First-principles data

Crystal & Symmetry & System & Theory & Remark & Result \\
\hline
vanadium trialuminide & I4/mmm & D0₂₂, uniaxial tension along [110], other stresses relaxed & r²SCAN & - & transverse strain perpendicular to the loading direction and to [001] at 1% tensile strain -0.1 %; transverse strain perpendicular to the loading direction and to [001] at 2.5% tensile strain -0.1 %; transverse strain perpendicular to the loading direction and to [001] at 5% tensile strain -0.3 %; transverse strain perpendicular to the loading direction and to [001] at 7.5% tensile strain -0.4 %; transverse strain perpendicular to the loading direction and to [001] at 10% tensile strain -0.5 %; transverse strain perpendicular to the loading direction and to [001] at 12.5% tensile strain -0.5 % \\
Ga2O3 & C2/m & β-gallia-type structure, axes b < c < a, β = 104°, in compression along [001], other stresses relaxed & r²SCAN & - & transverse strain perpendicular to the loading direction and to [010] at 0.8% compressive strain 0.5 %; transverse strain perpendicular to the loading direction and to [010] at 2% compressive strain 1.4 %; transverse strain perpendicular to the loading direction and to [010] at 4% compressive strain 2.6 %; transverse strain perpendicular to the loading direction and to [010] at 6% compressive strain 3.8 %; transverse strain perpendicular to the loading direction and to [010] at 8% compressive strain 5.0 %; transverse strain perpendicular to the loading direction and to [010] at 10% compressive strain 6.3 % \\
ruthenium & P6$_{3}$/mmc & periodically ordered alloy containing 1 Ga_Ru per 16 Ru lattice sites, cell formula Ru$_{15}$Ga, SG P$\bar{6}$m2, charge 0, tensile axis [0001], other σ$_{ij}$ = 0 & r²SCAN & run without spin, though a magnetic state lies lower at the highest stress & transverse strain ε_[2$\bar{1}$$\bar{1}$0] under an applied tensile strain of 1% -0.3 %; transverse strain ε_[2$\bar{1}$$\bar{1}$0] under an applied tensile strain of 2.5% -0.6 %; transverse strain ε_[2$\bar{1}$$\bar{1}$0] under an applied tensile strain of 5% -1.1 %; transverse strain ε_[2$\bar{1}$$\bar{1}$0] under an applied tensile strain of 7.5% -1.6 %; transverse strain ε_[2$\bar{1}$$\bar{1}$0] under an applied tensile strain of 10% -2.0 %; transverse strain ε_[2$\bar{1}$$\bar{1}$0] under an applied tensile strain of 12.5% -2.5 % \\
zirconium nitride & Fm$\bar{3}$m & stretched along [221], otherwise unconstrained & r²SCAN & - & transverse strain perpendicular to the loading direction and to [1$\bar{1}$0] at 1% tensile strain -0.2 %; transverse strain perpendicular to the loading direction and to [1$\bar{1}$0] at 2.5% tensile strain -0.5 %; transverse strain perpendicular to the loading direction and to [1$\bar{1}$0] at 5% tensile strain -0.9 %; transverse strain perpendicular to the loading direction and to [1$\bar{1}$0] at 7.5% tensile strain -1.4 %; transverse strain perpendicular to the loading direction and to [1$\bar{1}$0] at 10% tensile strain -1.9 %; transverse strain perpendicular to the loading direction and to [1$\bar{1}$0] at 12.5% tensile strain -2.4 % \\
TaN & P-62m & ε-phase structure, in tension along [0001], other stresses relaxed & r²SCAN & past the first instability in r2SCAN & transverse strain ε_[2$\bar{1}$$\bar{1}$0] under an applied tensile strain of 20% -3.4 %; transverse strain ε_[2$\bar{1}$$\bar{1}$0] under an applied tensile strain of 22.5% -3.6 %; transverse strain ε_[2$\bar{1}$$\bar{1}$0] under an applied tensile strain of 25% -3.8 %; transverse strain ε_[2$\bar{1}$$\bar{1}$0] under an applied tensile strain of 27.5% -3.9 %; transverse strain ε_[2$\bar{1}$$\bar{1}$0] under an applied tensile strain of 30% -4.1 %; transverse strain ε_[2$\bar{1}$$\bar{1}$0] under an applied tensile strain of 32.5% -4.2 % \\
molybdenum & Im$\bar{3}$m & periodically ordered alloy containing 1 In_Mo per 16 Mo lattice sites, Mo$_{15}$In (Pm-3m), neutral cell, [100] uniaxial tension with lateral and shear stresses relaxed & r²SCAN & - & transverse strain ε_[010] under an applied tensile strain of 12.5% -3.7 %; transverse strain ε_[010] under an applied tensile strain of 15% -4.6 % \\
tantalum trialuminide & I4/mmm & D0_22, uniaxial-stress compression along [001], lateral stresses relaxed to zero & r²SCAN & - & lateral strain in the [100] direction at 12% axial compression 3.5 %; lateral strain in the [100] direction at 14% axial compression 4.7 %; lateral strain in the [100] direction at 15% axial compression 5.4 %; lateral strain in the [100] direction at 16% axial compression 6.2 % \\
TiN & Fm-3m & ordered alloy with V on 1 of 8 Ti sites, neutral Ti7VN8 cell of symmetry Fm-3m, in tension along [100], other stresses relaxed & r²SCAN & - & transverse strain perpendicular to the loading direction and to [010] at 15% tensile strain -2.1 %; transverse strain perpendicular to the loading direction and to [010] at 17.5% tensile strain -2.4 %; transverse strain perpendicular to the loading direction and to [010] at 20% tensile strain -2.7 % \\
CdTe & F-43m & in compression along [110], other stresses relaxed & r²SCAN & - & transverse strain perpendicular to the loading direction and to [001] at 0.8% compressive strain 0.0 %; transverse strain perpendicular to the loading direction and to [001] at 2% compressive strain 0.0 %; transverse strain perpendicular to the loading direction and to [001] at 4% compressive strain 0.0 %; transverse strain perpendicular to the loading direction and to [001] at 6% compressive strain 0.1 %; transverse strain perpendicular to the loading direction and to [001] at 8% compressive strain 0.2 %; transverse strain perpendicular to the loading direction and to [001] at 10% compressive strain 0.3 % \\
WC & P-6m2 & WC-type structure, under a constant hydrostatic tension of 2 GPa, in tension along [0001], other stresses relaxed, stress and strain counted from the hydrostatic state & r²SCAN & - & transverse strain ε_[2$\bar{1}$$\bar{1}$0] under an applied tensile strain of 1% -0.2 %; transverse strain ε_[2$\bar{1}$$\bar{1}$0] under an applied tensile strain of 2.5% -0.4 %; transverse strain ε_[2$\bar{1}$$\bar{1}$0] under an applied tensile strain of 5% -0.8 %; transverse strain ε_[2$\bar{1}$$\bar{1}$0] under an applied tensile strain of 7.5% -1.1 %; transverse strain ε_[2$\bar{1}$$\bar{1}$0] under an applied tensile strain of 10% -1.5 % \\
gallium antimonide & F$\bar{4}$3m & under uniaxial compression along [111], all other stress components relaxed & r²SCAN & past the first instability in r2SCAN & transverse strain perpendicular to the loading direction and to [1$\bar{1}$0] at 16% compressive strain 4.7 %; transverse strain perpendicular to the loading direction and to [1$\bar{1}$0] at 18% compressive strain 5.4 %; transverse strain perpendicular to the loading direction and to [1$\bar{1}$0] at 20% compressive strain 6.4 % \\
tungsten & Im$\bar{3}$m & periodically ordered alloy containing 1 Be_W per 16 W lattice sites, W$_{15}$Be (Pm-3m), neutral cell, [100] uniaxial tension with lateral and shear stresses relaxed & r²SCAN & - & transverse strain perpendicular to the loading direction and to [010] at 1% tensile strain -0.3 %; transverse strain perpendicular to the loading direction and to [010] at 2.5% tensile strain -0.7 %; transverse strain perpendicular to the loading direction and to [010] at 5% tensile strain -1.4 %; transverse strain perpendicular to the loading direction and to [010] at 7.5% tensile strain -2.1 %; transverse strain perpendicular to the loading direction and to [010] at 10% tensile strain -2.9 %; transverse strain perpendicular to the loading direction and to [010] at 12.5% tensile strain -3.8 % \\